DFT results

Mo3Ni in Cmmm was studied in MACE-MPA-0 (machine-learned potential), where its enthalpy of formation equals 0.04 eV atom⁻¹.